Calculated properties

GaAlN2 (space group P4/mmm, tetragonal) (+1.2% biaxial strain in the (001) plane) was studied in DFT-PBEsol, where its strain normal to the (001) plane equals -0.994 %.

gamma-TiCu (+1% biaxial strain in the (001) plane) was studied in DFT-PBEsol, where its strain normal to the (001) plane equals -1.094 %.

alpha-beryllium sulfate (-1% biaxial strain in the (001) plane) was studied in DFT-PBEsol, where its strain normal to the (001) plane equals 0.556 %.

Within DFT-PBEsol, Hf2Ge (space group I4/mcm, tetragonal) (-0.75% biaxial strain in the (001) plane) is found to have a strain normal to the (001) plane of 0.432 %.

CuAu-type InGaP2 (-2% biaxial strain in the (001) plane) was studied in DFT-PBEsol, where its strain normal to the (001) plane equals 1.966 %.

Within DFT-PBEsol, GaAlSb2 (space group P-4m2, tetragonal) (+2.25% biaxial strain in the (001) plane) is found to have a strain normal to the (001) plane of -2.222 %.

Within DFT (r2SCAN), Ge3Si (space group P-4m2, tetragonal) (+1.5% biaxial strain in the (001) plane) is found to have a strain normal to the (001) plane of -1.097 %.

Si2GeSn (space group P-4m2, tetragonal) (-2% biaxial strain in the (001) plane) was studied in DFT-PBEsol, where its strain normal to the (001) plane equals 1.615 %.

NaMgAs (space group P4/nmm, tetragonal) (+1% biaxial strain in the (001) plane) was studied in DFT-PBEsol, where its strain normal to the (001) plane equals -0.617 %.

NbSiAs (space group P4/nmm, tetragonal) (-1% biaxial strain in the (001) plane) was studied in DFT-PBEsol, where its strain normal to the (001) plane equals 0.517 %.

Within DFT (r2SCAN), B2NAs (space group P-4m2, tetragonal) (-2% biaxial strain in the (001) plane) is found to have a strain normal to the (001) plane of 0.851 %.

Within DFT-PBEsol, rutile SnO2 (space group P42/mnm) (-3% biaxial strain in the (001) plane) is found to have a strain normal to the (001) plane of 2.410 %.

Within DFT-PBEsol, Pb2SnS2Se (space group I4/mmm, tetragonal) (-0.75% biaxial strain in the (001) plane) is found to have a strain normal to the (001) plane of 0.154 %.

Zn2STe (space group P-4m2) (+1.2% biaxial strain in the (001) plane) was studied in DFT-PBEsol, where its strain normal to the (001) plane equals -1.448 %.

Within DFT-PBEsol, InAl2P2As (space group I-4m2, tetragonal) (-3% biaxial strain in the (001) plane) is found to have a strain normal to the (001) plane of 3.105 %.